Computed values

DD-r2SCAN predicts that Re on Si's site in alpha-quartz SiO2 (P3221) (in its lowest form at each charge) (remark: the supercell may bias an open shell's anisotropy; not checked against measurements) has a strain derivative of the defect formation energy, dE_f/dε, for biaxial tension in the (001) plane, q = +2, EF at the VBM of 41 meV/%, a strain sensitivity of the defect formation energy under [100] uniaxial tensile stress, signed minimum over orientations (q = +2, Fermi level at VBM) of 14 meV/% and a formation energy change per unit tensile strain under [100] uniaxial stress, highest value over orientations, q = +2, EF at the valence band maximum of 25 meV/%.
PBE0-D3(BJ)/SMD//B3LYP-D4 gives aqueous-phase Si–N bond cleavage by H2O in the silicon nitride model cluster SiF3-N(SiH3)2 (3 further explicit waters, in pure water, associative path) (remark: this method missed its lab check; no saddle was found, so a constrained structure stands in for it) a relative Gibbs energy of TS1 (Si-O bond forming and H transfer, 25 °C, separated reactants taken as zero) of 36.0 kJ mol⁻¹.
DD-PBE0 on HSE06 geometries gives the B_{C}–F_{C} pair in 4H-carborundum (P63mc, No. 186) (4H polytype, charge +1, spin 1/2, on the quasi-cubic site of C and the quasi-cubic site of C, about C1 symmetry, nucleus: Si with 4 C at 1.87 to 1.90 Å, 3.12 Å from the atom with the most spin) (remark: this charge is never the stable one; the isotropic part lacks core polarization) an A_iso(²⁹Si) of -93.1 MHz and an anisotropic HF interaction constant b for ²⁹Si (defined by A∥ = a + 2b) of -1.15 MHz.
HSE06-D3(BJ)//r2SCAN+rVV10 predicts that the reaction O-[C3H9Si]* + MoCl5 → O-MoCl4* + [C3H9Si]Cl at a full inhibitor layer of (dimethylamino)trimethylsilane (bound by SiMe3(NMe2) + H* → SiC3H9* + C2H7N; 2.0 per nm²), less one molecule per cell, on β-Si3N4(0001) surface with OH and NH densities of 6.0 and 6.0 nm⁻², respectively (1.50 nm² cell) (remark: not checked against measurements; an unconfirmed saddle; its electronic state is in doubt; the slab has a lower form) has an apparent barrier (transition state vs. separated reactants) of 2.20 eV and a reaction barrier from the adsorbed state of 3.66 eV.
PBEsol on rescaled r2SCAN geometries (VASP) predicts that vacancy on the Sb sublattice at the (110) antiphase domain boundary of cubic gallium(III) antimonide (F-43m, No. 216) (charge +1, relative to its site in the bulk) (remark: not checked against measurements) has a site energy ΔE with a coordination shell of 3 Ga and 1 Sb, 1.2 Å from the central plane of the planar defect of -0.545 eV and a site energy ΔE for 4-fold Ga coordination, 3.2 Å from the central plane of the planar defect of -0.036 eV.
harmonic transition-state theory on RPBE//rev-vdW-DF2 predicts that the reaction cod* + O* → cyclo[CCH2CH2CHCHCH2CH2CH]* + OH* on Ir(111) (cod: 1,5-cyclooctadiene) has a 200 °C forward rate constant per site at unit coverages, log10(k/s⁻¹) of 3.6, a 300 °C forward rate constant per site at unit coverages, log10(k/s⁻¹) of 5.2, a 400 °C forward rate constant per site at unit coverages, log10(k/s⁻¹) of 6.4 and a lg(k_rev/s⁻¹) at 300 °C, site-normalised, unit coverages of 3.7.
DD-PBE0 on r2SCAN geometries predicts that interstitial Pb in amorphous Al2O3 (charge +3, Fermi level at mid-gap, mean over cells' lowest sites) (remark: not checked against measurements; a learned potential made the glass; charge or spin leaves the guest in some cells; the glass settled further in some cells) has a solution energy with a gas-phase Pb atom as reference of 0.81 eV.
RPBE gives W(110) with 25% of its top-layer atoms replaced by Pt (remark: the added element's arrangement is assumed) a vacuum work function of 4.64 eV.
GGA-PBEsol predicts that a rocksalt MgO/BeO (111) superlattice (4 and 2 cation planes in turn, stress-free, space group Cm) (remark: not checked against measurements; the rock-salt cell is partly reconstructed; functionals give different space groups) has a wavenumber of the lowest-lying optic mode at the Brillouin-zone centre (48-atom cell, no LO–TO splitting) of 59 1/cm and a maximum optical phonon frequency at Γ (48-atom cell, LO–TO splitting neglected) of 1186 1/cm.
binary-encounter-Bethe (BEB) theory on Hartree-Fock orbitals with an ωB97M-V threshold gives gaseous SF (name: sulfur monofluoride) (remark: not checked against measurements) an electron-impact total ionization cross section (TICS) at 12 eV of 0.177 Å², an electron-impact total ionization cross section (TICS) at 15 eV of 0.622 Å², an electron-impact total ionization cross section (TICS) at 20 eV of 1.32 Å², an electron-impact total ionization cross section (TICS) at 30 eV of 2.58 Å², an electron-impact total ionization cross section (TICS) at 50 eV of 3.74 Å² and an electron-impact total ionization cross section (TICS) at 70 eV of 4.07 Å².
PBEsol on r2SCAN+rVV10 geometries gives a shorted capacitor of wurtzite Al0.67Sc0.33N (0001) between Al(111) electrodes (8 cation planes thick, ordered alloy with zigzag chains of the rarer cation, fcc Al strained to fit the film, abrupt single-domain model, with 1 N removed and 1 O added for each outermost cation at its top interface) (remark: not checked against measurements; an electrode reconstructed) an energy of the up-polarized state relative to the down-polarized state of 0.24 J/m2.
transition-state theory on optB88-vdW//r2SCAN+rVV10 predicts that the reaction SiH2(NEt2)2 → C8H21N2Si* + H* (by C-H scission; SiH2(NEt2)2 = bis(diethylamino)silane) at a full inhibitor layer of (dimethylamino)trimethylsilane (bound by SiMe3(NMe2) → SiC5H14N* + ½ H2; 2.0 per nm²) on bare Mo(110) slab (1.54 nm² cell, gas at 10 Pa) (remark: not checked against measurements; the inhibitors move aside, over an unknown barrier; with estimated vibrations) has a log10 of the first-order rate constant for reaction of the adsorbed species, in s⁻¹, at 250 °C of 2.6.
RPBE//r2SCAN+rVV10 predicts that the reaction GeCl4(g) + H* → GeCl3* + HCl(g) (exchange with a surface group; the two bonds swap partners) at a surface Si atom on H-terminated Si(110) (1.25 nm² cell) (remark: not checked against measurements) has a reactant adsorption energy (negative if bound) of 0.18 eV, a reaction energy after byproduct desorption, relative to the separated reactants of 0.49 eV, a reaction energy ΔE from non-interacting reactants to adsorbed products, desorption not included of 0.53 eV and a desorption energy of the gas-phase product of -0.04 eV.
HSE06 on r2SCAN+rVV10 geometries predicts that polar orthorhombic (Pca21) ZrO2 with Ba on 3.12% of the cation sites and compensating vacancies on 1.56% of the O sites (clamped to the polar phase's (111) plane at +2% biaxial strain, in its own lowest orientation, one quasi-random Zr31BaO63 cell) (remark: not checked against measurements) has a calculated energy band gap (counting any defect levels) of 5.29 eV.
r2SCAN ΔSCF on r2SCAN+rVV10 geometries gives a Cl atom (bonded to Hf of the surface; accepting an H bond from O) of reacted SiH3Cl (split into SiH3 (on Hf and O) and Cl (on Hf)) on hydroxylated monoclinic HfO2(-111) surface (2.3 terminal OH/nm², 2.3 bridging OH/nm²) (coverage 0.76 per nm²) (remark: not checked against measurements; other products may be lower) a Cl 2p3/2 core-electron binding energy shift (ΔCEBE) relative to Cl bound to Si in an isolated SiH3Cl molecule of -3.47 eV, a Cl 2p3/2 initial-state shift vs. Si-bound Cl in SiH3Cl(g) of -1.75 eV and a final-state contribution to the Cl 2p3/2 core-level shift relative to Cl bonded to Si in gas-phase SiH3Cl of -1.72 eV.
ωB97M(2)//PBE0-D3(BJ) gives the gas-phase reaction In(NEt2)3 + H2S → In(NEt2)2(SH) + HNEt2 (remark: not checked against measurements) a ΔH_rxn at 298 K of -84.3 kJ mol⁻¹.
harmonic transition-state theory on rev-vdW-DF2 predicts that the reaction Ru(PhEt)(chd)* → Ru(cyclo[C(CHCH3)CHCHCHCHCH])(chd)* + H* on Ru(0001) precovered with 5.0 O per nm² (1.59 nm² cell, PhEt: ethylbenzene, chd: 1,3-cyclohexadiene) (remark: this method missed its lab check on clean surfaces' barriers; any barrier to entering the layer is left out; may be too fast, as any rise to the separated fragments isn't counted) has a log10 of the probability of reaction per impinging gas molecule at 300 °C, provided the layer does not block it of 0.0.
DD-PBE0 on r2SCAN+rVV10 geometries predicts that perovskite SrTiO3 with 2 In for Ti and 1 O vacancy in 4 formula units (lowest arrangement found, stress-free, space group Cm) (remark: not checked against measurements) has a calculated energy band gap of 4.75 eV.
HSE06-D3(BJ)//r2SCAN+rVV10 predicts that the reaction O-H* + AlMe2(OiPr) → O-AlMe(OiPr)* + CH4 (AlMe2(OiPr) = isopropoxodimethylaluminium) at a full inhibitor layer of acetylacetone (enol) (bound by Hacac + OH* → C5H7O2* + H2O; 3.6 per nm²) on amorphous Al2O3 with 7.2 OH/nm² (1.11 nm² cell) (remark: not checked against measurements; one patch of a glass that a learned potential made; the slab has a lower form) has an apparent barrier (transition state vs. separated reactants) of 0.09 eV, a reaction barrier from the adsorbed state of 1.66 eV, a ΔE‡ shift of the TS level by the inhibitor (inhibited − uninhibited, best site on each) of 1.97 eV, a reaction energy to the adsorbed products, relative to the separated reactants of -1.79 eV and a net reaction energy with reactants and products at infinite separation of -1.80 eV.
CCSD(T)//ωB97X-D3(BJ) predicts that the gas-phase ion-pair formation e⁻ + HCOOMe → CH2OCHO⁺ + H⁻ + e⁻ (parent molecule: methyl formate) (remark: not checked against measurements) has a minimum energy thermochemically required for the reaction at 0 K of 11.26 eV.
r²SCAN gives MoSi2 (I4/mmm) (C11b structure, in compression along [001], other stresses relaxed) (remark: past the first instability in r2SCAN) a lateral strain normal to both the load axis and [100] at 18% axial compression of 5.9 %, a lateral strain normal to both the load axis and [100] at 20% axial compression of 6.9 %, a lateral strain normal to both the load axis and [100] at 22% axial compression of 7.7 %, a lateral strain normal to both the load axis and [100] at 24% axial compression of 8.5 %, a lateral strain normal to both the load axis and [100] at 26% axial compression of 9.3 % and a lateral strain normal to both the load axis and [100] at 28% axial compression of 10.2 %.
r2SCAN+rVV10 predicts that pseudomorphic rhodium on tungsten (100) (remark: this method missed its lab check on wetting; the slab's magnetism may be an artefact) has an energy per atom to add ML 1, referenced to strain-free bulk metal (negative if wetting) of -1.33 eV, a per-atom energy of added monolayer 2 with the unstrained bulk metal as zero of 0.35 eV, a per-atom energy of added monolayer 3 with the unstrained bulk metal as zero of 0.26 eV, a change in surface energy on adding the first monolayer, relative to the bulk metal of -2.13 J/m2, a per-atom atomization energy of the first adsorbed monolayer, to free atoms and the bare substrate of 7.12 eV and an energy change per atom on swapping the first monolayer with the substrate's outermost layer of 1.88 eV.
PBEsol on HSE06 geometries predicts that an O_{i} center in monoclinic indium gallium zinc oxide (P2/m, No. 10) (Ga and Zn ordered in rows, charge +1, spin 1/2, about Cs symmetry) (remark: the state is in doubt) has a total spin-up minus spin-down population of the Ga atoms of 0.00 electrons, a total spin-up minus spin-down population of the In atoms of 0.01 electrons, a total spin-up minus spin-down population of the O atoms of 0.98 electrons and a total spin-up minus spin-down population of the Zn atoms of 0.01 electrons.
r²SCAN gives the nitrogen-oxygen complex with each atom occupying its own nickel vacancy in an off-centre position in cubic nickel monoaluminide (Pm-3m, No. 221) (CsCl type structure, 108-site supercell) (remark: not checked against measurements; may include binding to the vacancies beside the guests; the two sharing one site, which wasn't tried, may be lower; the interaction reaches far, so further shells and periodic images may matter; only an order of magnitude, with no vibrational entropy) a log10 of the equilibrium association constant K = [XY]/([X][Y]) in dilute solution at 100 °C (pair and free-solute concentrations per host atom) of 18.4 and a log10 of the equilibrium association constant K = [XY]/([X][Y]) in dilute solution at 400 °C (pair and free-solute concentrations per host atom) of 10.0.
CCSD(T)//ωB97X-D3(BJ) gives the gas-phase dissociative ionization e⁻ + RuHF3 → RuHF2⁺ + F + 2 e⁻ (remark: not checked against measurements; a ground state's spin is unsure) a minimum energy thermochemically required for the reaction at 0 K of 13.76 eV.
HSE predicts that an O_{i} center in wurtzite gallium(III) nitride (net spin 1 μB at charge -1 and 0 μB at charge -2, in a metastable form at charge -1) (remark: one charge is never the lowest (negative U); such values missed their lab check) has an E_rel (q = -1, from the q = -2 geometry) of 0.77 eV, a HR factor, q = -1, starting at the q = -2 geometry of 23, a 1D effective phonon energy ħΩ, charge -1, -1/-2 CCD of 29 meV, an E_rel (q = -2, from the q = -1 geometry) of 1.06 eV, a HR factor, q = -2, starting at the q = -1 geometry of 29 and a 1D effective phonon energy ħΩ, charge -2, -1/-2 CCD of 33 meV.
HSE gives monoclinic P21/c ZrO2 co-doped with Y (6.25%) and Nb (6.25%) on the cation sublattice (stress-free, one quasi-random Zr28Y2Nb2O64 cell) (remark: not checked against measurements) a calculated energy band gap (counting any defect levels) of 4.66 eV.
HSE predicts that a V_{Hf} center in zircon-type hafnium orthosilicate (charge +1, spin 1/2, about C1 symmetry, nucleus: O with 1 Si at 1.70 Å and 1 Hf at 2.34 Å, with the most spin) (remark: the state is in doubt) has a spin-up minus spin-down p occupation in the atom's PAW sphere of 0.696 electrons.
transition-state theory on r2SCAN+rVV10 (no better than guessing on published processes) gives the initial uptake of RuO4 after the inhibitor hexanethiol (100 Pa; a full layer wherever it stays) on bare Cu(111) versus methylated amorphous SiO2 (a model of SiOCH), with 2.8 Si-CH3 and 1.4 OH per nm² (precursor at 10 Pa) (remark: this method missed its lab check on sticking probabilities; first steps on ideal surfaces, not a film's selectivity; one patch of a glass that a learned potential made; the slab may have a lower form; this approach missed its lab check on selectivity; uptake on Cu(111) is rough; uptake on SiOCH may be too low) a log10 uptake rate on Cu(111) minus log10 uptake rate on SiOCH at 150 °C of -0.2 and a log10 uptake rate on Cu(111) minus log10 uptake rate on SiOCH at 250 °C of 0.0.
HSE06 (partly with r2SCAN force constants) + T-matrix and Boltzmann transport gives a Ti_{Sn} center in cassiterite (stannic oxide) (neutral, 1e20 defects/cm³, averaged over directions) (remark: the same calculation in r2SCAN missed its lab check) a relative decrease in lattice thermal conductivity κL at 300 K of 9.9 % and an additional thermal resistivity at 300 K of 2.3 m K/kW.
DD-r2SCAN predicts that a Te_{O} center in monoclinic zirconium oxide (on the O site with 4 Zr neighbours at a mean 2.21 Å, net spin 1 μB at charge +5 and 0 μB at charge +4, in a metastable form at charge +5) (remark: it has rearranged away from the named sites; one charge is never the lowest (negative U); an unsure charge correction; the host also self-traps holes; such values missed their lab check) has an Eem^vert (h⁺ capture, initial q = +4) of 0.28 eV and a vertical excitation energy from the VBM to the defect level, initial charge state +5 of 2.33 eV.
r2SCAN+rVV10 predicts that H2S on the hydrogen-terminated diamond (111) surface (one H per top-layer C atom) (coverage 1.14 per nm², intact) has a shortest nonbonded S···H distance between adsorbate S and surface H of 2.82 Å and a largest Δr(S–H) upon adsorption of 0.002 Å.